First-principles data

Crystal & Space group & System & Theory & Remark & Result \\
\hline
Li & - & (0001) film, roughly 10 Å in thickness, outermost Li sites occupied by Au & LDA & - & work function Φ 4.83 eV \\
Ba2Te3 & I41md & (110) surface, 9.4 Å film & WC & doubtful & surface energy γ 0.49 J/m2 \\
Hf$_2$S$_3$Se$_4$Sn$_2$Te & - & sheet & PBEsol & doubtful: it includes the strain energy of another functional's geometry & ΔE$_{mix}$ vs. isostructural 2D HfSnS$_{2}$Se$_{2}$ and 2D HfSnTe$_{2}$Se$_{2}$ 3.083 meV atom⁻¹ \\
rhombohedral ordered AlP$_{0.5}$As$_{0.5}$ (11$\bar{2}$0) surface & No. 160 & thickness t = 5.9 Å & RPBE & doubtful: it includes the strain energy of another functional's geometry & surface energy γ 0.72 J/m2 \\
cubic ZrN & - & neutral N self-interstitial, 32-atom simulation cell & r2SCAN+rVV10 & - & density of states within about 0.4 eV of the Fermi energy 0.316 states/eV per atom \\
rhombohedral LiAg$_{3}$H$_{4}$F$_{8}$ & No. 166 & - & SevenNet-l3i5 (machine-learned potential) & - & B$_{0}$ 36 GPa \\
InGa2Al2As5 & Imm2 & (010) surface, 8.1 Å film & RPBE & - & CBM depth below vacuum 3.79 eV \\
rhombohedral GaAlO$_{3}$ (10$\bar{1}$1) surface & No. 148 & thickness t = 4.1 Å & PBE & - & IP 6.14 eV \\
cubic Mo$_{12}$IrRhNi$_{2}$ & No. 202 & - & SevenNet-0 (machine-learned potential) & - & B$_{0}$ 264 GPa \\
trigonal TaMoS$_{4}$ & No. 164 & Sb dopant on a Ta site, on 1 of 6 sublattice sites & PBE+D3(BJ) & - & density of states within about 0.4 eV of the Fermi energy 0.288 states/eV per atom \\
NbS2 & P42/mnm & (001) surface, 8.2 Å film & PBEsol & - & average nearest-neighbour interatomic distance 2.362 Å; film thickness (nucleus to nucleus) 6.871 Å; shortest interatomic distance 2.259 Å \\
trigonal ordered Sn$_{0.25}$Si$_{1.25}$Ge$_{0.5}$C & No. 156 & neutral Si-on-Ge antisite defect (3-fold site), 36-atom supercell, referenced to the pure elements & SevenNet-0 (machine-learned potential) & - & E$_{f}$ 0.18 eV \\